Within r2SCAN-L, Cr2NiB2 (Immm) is found to have a density of states within about 0.4 eV of the Fermi level of 0.652 states/eV per atom. Within vdW-DF-cx, Ta3Nb3GaPt (R3) (1/1 superlattice) is found to have a density of states within about 0.4 eV of the Fermi level of 1.142 states/eV per atom. ordered TiTaGe0.5Si0.5 (P4mm) was studied in r2SCAN+rVV10, where its density of states within about 0.4 eV of the Fermi level equals 0.576 states/eV per atom. SnAu (P6/mmm) (3/3 superlattice) was studied in DFT (LDA), where its density of states within about 0.4 eV of the Fermi level equals 0.458 states/eV per atom.